DFT results

Compound & Case & Functional & Remark & s-orbital spin population in the atom's PAW sphere [electrons] & p-orbital spin population in the atom's PAW sphere [electrons] \\
\hline
non-crystalline InGaZnO₄ & O atom (neighbours Ga at 1.91 Å (which has 5 O), Zn at 2.01 Å (4 O), In at 2.18 Å (6 O); 2.69 Å from the defect) at an O vacancy with one H 2.7 Å away (charge 0; as H on metal; the missing O was bonded to 1 In, 1 Ga and 1 Zn; the metals nearest to the vacant site are In at 2.0 Å, Zn at 2.1 Å, Zn at 2.3 Å, Zn at 3.1 Å and In at 3.2 Å) & r2SCAN & a learned potential made the glass; the structure isn't a minimum in HSE06; it may ionize in a larger cell; this form is never the stable one in HSE06 & 0.010 & 0.038 \\